Calculated properties

Task: estimate the PBEsol result for Co [P6$_{3}$/mmc] ([2-1-10] tensile test at a constant confining pressure of 8 GPa, other stresses relaxed, stress and strain measured from the hydrostatically compressed state).
Answer: enthalpy per atom at 1% tensile strain relative to zero strain 1.1 meV/atom, enthalpy per atom at 2.5% tensile strain relative to zero strain 6.2 meV/atom, enthalpy per atom at 5% tensile strain relative to zero strain 21.9 meV/atom, enthalpy per atom at 6.2% tensile strain relative to zero strain 32.0 meV/atom, enthalpy per atom at 7.5% tensile strain relative to zero strain 43.0 meV/atom and enthalpy per atom at 8.4% tensile strain relative to zero strain 51.1 meV/atom

Q: What does PBEsol give for monoclinic (P21/c) ZrO2 with Ge on 6.25% of the cation sites (clamped to the polar phase's (111) plane at -1% biaxial strain, in its own lowest orientation, one quasi-random Zr30Ge2O64 cell) (remark: not checked against measurements; the monoclinic phase is strongly distorted)?
A: The shortest cell edge in the pseudocubic setting is 5.056 Å, the intermediate pseudocubic lattice parameter is 5.156 Å and the largest of the three pseudocubic cell lengths is 5.370 Å.

Task: estimate the HSE06 on r²SCAN+rVV10 geometries result for a free-standing (101) slab of polar orthorhombic (Pca21) Hf$_{0.5}$Zr$_{0.5}$O$_{2}$ with 8 cation layers (P ∥ c, alternating Hf/Zr planes, 1 H$_{2}$O(ads) per face and 1 H⁺ moved (P+ face → P− face) per 37 Å²) (remark: this method missed its lab check; sensitive to the arrangement of H; the k-mesh can miss a band edge).
Answer: ionisation potential from the bulk valence band maximum at the positively polarised face 7.00 eV and ionization energy from the bulk VBM at the negative polar surface 7.26 eV

Task: estimate the optB88-vdW//rev-vdW-DF2 result for O2 adsorbed on Ni(111) (remark: the same calculation in rev-vdW-DF2 missed its lab check).
Answer: adsorption energy, with more negative values meaning stronger binding -1.73 eV and formation energy referenced to gas-phase H$_{2}$O and H$_{2}$ 3.04 eV

Q: What does RPBE//rev-vdW-DF2 give for CH3Cl adsorbed on Si-terminated ZrSi2(021) (axes c < a < b) (remark: the same calculation in rev-vdW-DF2 missed its lab check)?
A: The adsorption energy, with more negative values meaning stronger binding is 0.10 eV and the reaction energy to form it from the gases CH$_{4}$, HCl and H$_{2}$ is 1.03 eV.

Task: estimate the rev-vdW-DF2 result for the Mo(111) slab with a single F-for-Mo substitution at 2.5 Å depth (off-site relaxation of F) (remark: this method missed its lab check on pure metals; a host atom moved far off its site; metastable, as a structure with a displaced host atom lies over 1 eV lower).
Answer: E$_{sub}$ (F from HF(g) − ½H$_{2}$(g), Mo to Mo(s)) 3.45 eV and E$_{segr}$ from a like site at 5.2 Å depth to this site (negative if exothermic) -0.32 eV

Q: What does r2SCAN give for an In atom (with a share of the trapped electrons; neighbours O at 2.11, 2.15, 2.17 and 2.18 Å; nearest metal Ga at 3.03 Å; 1.98 Å from the defect) at an O vacancy (charge 0; the missing O was bonded to 2 In and 1 Ga; nearest metals Ga at 1.7 Å, In at 2.0 Å, In at 2.5 Å, Zn at 2.9 Å and In at 3.0 Å) in a-InGaZnO$_{4}$ obtained at a quenching rate of 270 K ps⁻¹ (remark: not checked against measurements; a learned potential made the glass; with the core hole its sign may differ)?
A: The In 1s XPS binding energy shift (initial-state approximation) referenced to the mean of all In sites in the defect-free film is 0.29 eV and the initial-state contribution to the In 1s binding energy shift, referenced to the same atom with no defect present is 0.14 eV.

Q: What does r²SCAN+rVV10 give for a (110) superlattice of rutile TiO2 and ZrO2 (3 and 1 cation planes in turn, stress-free, space group Pm, the ideal rutile cell's axes a ≤ b) (remark: not checked against measurements; the rutile cell can't hold a distortion that may lower it; functionals give different space groups; undoped rutile TiO2 comes out much too soft)?
A: The average polar displacement of Ti along a is 0.036 Å, the average polar displacement of Ti along b is 0.036 Å and the average polar displacement of Ti along c is 0.020 Å.

Task: estimate the transition-state theory on ωB97M(2)//PBE0-D3(BJ) result for the gas-phase reaction GaMe2(NHEt) → GaHMe2 + HN=CHMe (remark: not checked against measurements).
Answer: log10 of the high-pressure-limit rate constant in s⁻¹ at 200 °C -4.4, log10 of the high-pressure-limit rate constant in s⁻¹ at 300 °C -1.3 and log10 of the high-pressure-limit rate constant in s⁻¹ at 400 °C 0.8

Q: What does PBEsol on HSE06 geometries give for N$_{i}$–Al$_{Ga}$ in hexagonal GaN (q = +2, S = 1/2, approximately C1 symmetry)?
A: The integrated spin density summed over all Al sites is 0.01 electrons, the integrated spin density summed over all Ga sites is 0.09 electrons and the integrated spin density summed over all N sites is 0.89 electrons.

Task: estimate the HSE06 result for N$_{O}$–As$_{Si}$ in alpha-quartz SiO$_{2}$ (lowest-energy configuration for each charge state) (remark: the supercell may bias an open shell's anisotropy; not checked against measurements).
Answer: strain derivative of the defect formation energy, dE_f/dε, for biaxial tension in the (001) plane, q = +1, E$_{F}$ at the VBM 28 meV/%, rate of change of the formation energy with uniaxial-stress tensile strain along [100], q = +1, Fermi energy at the valence band edge, lowest value over orientations 7 meV/% and max ∂E$_{form}$/∂ε for [100] uniaxial stress, tension positive, maximum taken over orientations, charge state q = +1, ε$_{F}$ = VBM 26 meV/%

Q: What does rev-vdW-DF2 give for HCHO adsorbed on bare Cu(111) (coverage 1.14 per nm², intact) (remark: the same calculation in r2SCAN+rVV10 missed its lab check)?
A: The E$_{ad}$ (negative values indicate attraction to the surface) is -0.30 eV.

Q: What does RPBE//rev-vdW-DF2 give for the reaction Ti(N(CH3)2)4* → Ti(CH3NCH2)(N(CH3)2)3* + H* on Si-terminated TiSi(210) (axes b < c < a) (remark: this method puts whole depositions too far uphill)?
A: The Δ$_{r}$E for separately adsorbed species is 0.69 eV.

Q: What does PW6B95-D3(BJ)//ωB97X-D3(BJ) give for the reactant complex of the gas-phase reaction MoH2Cp2 + Si(OH)4 → MoH2(OSi(OH)3)Cp + CpH (singlet; second reactant: a molecular model of a silanol, in a model with no Si-H; surface modeled: silica) (remark: not checked against measurements)?
A: The 298 K enthalpy referenced to the isolated reactants is -37.2 kJ/mol.

Q: What does HISS give for a Ga dangling bond with two As and one O back-bond near the Al$_{2}$O$_{3}$/Ga-terminated GaAs(001) interface (0.8 Å into the GaAs from interface 1, the upper cation-terminated (001) face of GaAs against Al2O3, total charge +1, reaction: Ga-H + H on an anion → bare Ga + H2) (remark: one path at one site in one model; not checked against measurements)?
A: The initial state energy (E$_{IS}$) with respect to the isolated neutral DB, gaseous H$_{2}$ and a hole at the GaAs valence band edge is -1.86 eV, the ΔE of the transition state vs. lone neutral DB, free H$_{2}$ and one hole at E$_{VBM}$(GaAs) is -1.01 eV and the product-state energy referenced to the neutral dangling bond alone, gaseous H$_{2}$ and a hole at the valence band edge of GaAs is -1.03 eV.

Q: What does PBE0-D3(BJ) give for the gas-phase reaction Al(iPr-amd)3 + H2O → Al(OH)(iPr-amd)2 + HiPr-amd (iPr-amd: N,N'-diisopropylacetamidinato) (remark: not checked against measurements)?
A: The enthalpy of reaction at 298 K is -3.5 kJ/mol and the entropy change of the reaction at 298 K and 1 bar is 91 J/(mol K).